Simulation summary

| crystal | system | functional | remark | energy of the transition state with respect to the separated reactants [eV] | activation energy from the adsorbed state [eV] | change in transition-state energy on inhibition, inhibited minus uninhibited, most favourable site on each surface [eV] |
|---|---|---|---|---|---|---|
| a-SiO<sub>2</sub> with an OH site density of 4.1 sites/nm² | reaction O-H* + Hf(MeCp)2Me(OMe) → O-Hf(MeCp)2Me* + MeOH (Hf(MeCp)2Me(OMe) = methoxo(methyl)bis(methylcyclopentadienyl)hafnium) at a full inhibitor layer of butylphosphonic acid (bound by BuPO3H2 + OH* → PC4H10O3* + H2O; 3.4 per nm²), 1.45 nm² cell | optB88-vdW//r2SCAN+rVV10 | not checked against measurements; a higher saddle may lie on the way; a spectator ligand has slipped on or left its metal; an unconfirmed saddle; one patch of a glass that a learned potential made; the slab has a lower form | 2.00 | 3.35 | 3.16 |